First-principles data

We ran ωB97M-V//r²SCAN+rVV10 on Zr(NEtMe)4 adsorbed on Si(100)-(2×1), with one H on each dimer atom (adsorbed as the whole molecule, 0.42 per square nanometre) (remark: not checked against measurements) and found that its E_ads (negative for stable adsorption) is -0.88 eV.

We ran DFT-r2SCAN on an O atom (neighbours Ga at 1.83 Å (which has 4 O), Ga at 1.85 Å (4 O), In at 2.30 Å (3 O); 2.96 Å from the defect) at an O vacancy holding one H (charge -1; as H on metal; the missing O was bonded to 2 In and 1 Zn; nearest metals In at 1.9 Å, In at 2.0 Å, In at 2.6 Å, Ga at 3.2 Å and Ga at 3.3 Å) in amorphous InGaZnO4 (cooled at 270 K/ps) (remark: such values missed their lab check; a learned potential made the glass; metals trap two of the electrons, and in HSE06 such forms are almost never as stable as charge +1; includes a lasting rearrangement of the glass) and found that its ¹⁷O quadrupole coupling C_Q (eQV_zz/h) is 5.49 MHz and its asymmetry parameter of the nuclear quadrupole interaction is 0.68.